Formula & Symmetry & Method & Magnetisation [T] & Spin polarisation at Fermi level [%] \\
\hline
HfZr$_{2}$Fe$_{9}$ & No. 166 & DFT (r2SCAN) & 1.24 & -18 \\